DFT results

| crystal | space group | method | result |
|---|---|---|---|
| Mg-Ag-Ga compound Mg3Ag7Ga2 | I4/mmm | r2SCAN meta-GGA | mean Bader charge (Mg) 1.59 e; mean Bader charge (Ag) -0.64 e; mean Bader charge (Ga) -0.14 e |
| SrNiIn | C2/m | r2SCAN meta-GGA | width of hyperbolic range 0.00 eV; mean interband ε2 from 800 to 2500 nm 33 |
| Tm-Ni-Sn compound Tm6Ni2Sn | Immm | r2SCAN meta-GGA | volume 24.0 Å³/atom |
| CsV2I8 (cesium vanadium iodide) | P-1 | r²SCAN+U+rVV10 | net moment 0.27 μB/atom |
| Fe-Pt-Zn compound Fe2Pt8Zn | C2/m | r2SCAN meta-GGA | states at Fermi level with spin-orbit coupling 0.64 per eV per atom; cohesive energy with spin-orbit coupling 4.98 eV/atom |
| Pt2GaSn | P-6m2 | r2SCAN meta-GGA | permittivity at 633 nm (ε1) -9.9; permittivity at 633 nm (ε2) 12 |
| Cs3NaCr2Br9 (cesium sodium chromium bromide) | P-3m1 | r²SCAN+U+rVV10 shifted to the HSE06 gap | refractive index at 589 nm (across c) 2.10; refractive index at 589 nm (along c) 1.93 |
| LaCrSnO6 (lanthanum chromium tin oxide) | P-31c | r²SCAN+U | effective density of valence states at 300 K 4.7e+20 per cm³; distance to the next valence band of its spin 0.00 eV; distance to the valence top of the other spin 0.61 eV |
| La-Pd-Ag compound La3Pd8Ag | R3m | r2SCAN meta-GGA | colour CIELAB (L*) 77; colour CIELAB (a*) 1; colour CIELAB (b*) 0.00; colour CIELAB (C*) 1 |
| La2Pd8Sb (lanthanum palladium antimonide) | Amm2 | r2SCAN meta-GGA | quadrupole coupling size (Sb) 74.2 MHz; highest NQR line (Sb) 20.6 MHz |
| CaHfTeO6 | P-31c | HSE06 hybrid DFT | computed band gap 4.99 eV |
| Br2H4NRb | I4_1/amd | HSE06 hybrid DFT | computed band gap 5.27 eV |
| AgOP2Y2 | C2/m | r2SCAN meta-GGA | electrons per atom (filled shells, Y 4d) 1.7; band centre from the valence band top (filled shells, Y 4d) -3.95 eV; electrons per atom (filled shells, Ag 4d) 9.7; band centre from the valence band top (filled shells, Ag 4d) -5.40 eV; electrons per atom (filled shells, P 3p) 3.9; band centre from the valence band top (filled shells, P 3p) -3.21 eV |
| Co3TeO6 (tricobalt tellurate) | C2/c | r²SCAN+U | Curie Weiss temperature -39 K |
| AuSn5Sb4 | I4/mmm | r²SCAN+rVV10 | volume 27.3 Å³/atom |
| RbNaHgF6 (rubidium sodium mercury fluoride) | P312 | r²SCAN shifted to the HSE06 gap | onset of direct absorption at 1 per μm 3.46 eV; computed onset above band gap 0.88 eV; onset of direct absorption at 10 per μm 3.56 eV; direct absorption at 589 nm 0.00 per μm; efficiency of an ideal solar cell 0.5 μm thick by direct absorption 1.0 % |